Within DFT-r2SCAN, Al$_{5}$CoMn$_{4}$ [P4/mmm, #123] (-0.5% biaxial strain in the (001) plane) is found to have a lattice strain Δd/d$_{0}$ of the (001) planes of 0.683 %. Within DFT-r2SCAN, FeNiPt$_{2}$ [P4/mmm, #123] (-0.75% biaxial strain in the (001) plane) is found to have a lattice strain Δd/d$_{0}$ of the (001) planes of 0.876 %. Ruddlesden–Popper Cr$_{3}$O$_{10}$Sr$_{4}$ (-0.8% biaxial strain in the (001) plane) was studied in DFT-r2SCAN (remark: not the ground state), where its lattice strain Δd/d$_{0}$ of the (001) planes equals 0.333 %. Within DFT-r2SCAN, CrN$_{4}$Ta$_{4}$W$_{3}$ [I4mm, #107] (+3% biaxial strain in the (001) plane) is found to have a lattice strain Δd/d$_{0}$ of the (001) planes of -1.991 %. Within DFT-HSE06, AlPo$_{2}$Tl [I4/mcm, #140] (+1.5% biaxial strain in the (001) plane) is found to have a lattice strain Δd/d$_{0}$ of the (001) planes of -0.688 %. γ-zirconium monohydride (+1.6% biaxial strain in the (001) plane) was studied in DFT-r2SCAN, where its lattice strain Δd/d$_{0}$ of the (001) planes equals -1.442 %. Within DFT-HSE06, CrKLiO$_{4}$ [I$\bar{4}$, #82] (+1% biaxial strain in the (001) plane) is found to have a lattice strain Δd/d$_{0}$ of the (001) planes of -1.281 %. Within DFT-r2SCAN, Sc2TiNbGe2 [P-4m2] (+3% biaxial strain in the (001) plane) is found to have a lattice strain Δd/d$_{0}$ of the (001) planes of -1.609 %.